W5Mo7 in C2/m
functional: DFT-LDA
remark: doubtful
density of states within about 0.4 eV of the Fermi energy: 0.560 states/eV per atom

tetragonal indium bismuthide (InBi) in I4/m, neutral H(i) defect, 24-atom cell
functional: r2SCAN+D3(BJ)
density of states within about 0.4 eV of the Fermi energy: 0.456 states/eV per atom

tetragonal MoPt2Ag in P4/mmm, neutral Ag(Mo) defect, 32-atom cell
functional: HSE06 hybrid DFT
density of states within about 0.4 eV of the Fermi energy: 0.485 states/eV per atom

Cr3Si-type triniobium aluminide, Ag(Nb) defect, 1 in 24
functional: OFR2
density of states within about 0.4 eV of the Fermi energy: 1.041 states/eV per atom